Calculated properties

* Fm-3m Ag(111) on P-3m1 MgI2(0001), fit 2: r2SCAN+rVV10 (remark: this method failed a lab check: work of separation) ideal work of separation 0.346 J/m²
* ZrC (100) (Fm-3m)/TlCl (100) (Pm-3m) junction: r2SCAN+rVV10 (remark: this method failed a lab check: work of separation) ideal work of separation 0.404 J/m²
* Pt (100) (Fm-3m)/LaOBr (001) (P4/nmm) junction: r2SCAN+rVV10 (remark: this method failed a lab check: work of separation) ideal work of separation 0.603 J/m²
* AlInP2 (001) (P-4m2) [zincblende (100)]/BaNb2O6 (021) (C222_1) junction: r2SCAN+rVV10 ideal work of separation 0.676 J/m², shortest nearest-neighbor distance across the interface 2.23 Å, interface dipole Δ 1.67 eV